compound & symmetry & functional & remark & ΔHf [eV per atom] \\
\hline
aluminum vanadate & Fd-3m, #227 & PBEsol & - & -2.53 \\
Fe2TiSi & Fm-3m & SCAN+rVV10 & doubtful: it includes the strain energy of another functional's geometry & -0.68 \\